Computed values

Calculations on TiMoTaO6 (space group P-31c) (+3% uniaxial strain along [11-20]) with PBEsol+DMFT yield a maximum long-time d-shell magnetic moment in the paramagnetic phase of 2.762 μ_B and a largest unscreened (instantaneous) d-shell local moment of 2.939 μ_B. Calculations on Ni4PtPd2Fe (space group No. 47) with PBEsol+DMFT yield a maximum long-time d-shell magnetic moment in the paramagnetic phase of 2.794 μ_B and a largest unscreened (instantaneous) d-shell local moment of 2.942 μ_B.